Simulation summary

the Σ7 (321)[-111] symmetric tilt grain boundary in bcc W (laterally clamped tension normal to the boundary at 0 K, bicrystal with 60 sites, least width 5.5 Å, boundary spacing 13 Å, 450 eV energy cutoff, clean bicrystal length as gauge length, tension counted positive) was studied in RPBE (remark: not fully relaxed), where its normal stress (at 15% strain) equals 14.7 GPa and its normal stress (at 18% strain) equals 16.2 GPa. substitutional Mg at the Σ5(210)[001] symmetric tilt grain boundary in fcc Cu (30-site bicrystal, 3.6 Å wide at its narrowest, GBs every 12 Å, one Mg atom per 0.14 nm² of GB, strained along the GB normal at 0 K with lateral lattice constants fixed, ε = 0 at the pristine bicrystal length, positive = tensile) was studied in RPBE (remark: not fully relaxed), where its normal stress (at 21% strain) equals 6.7 GPa.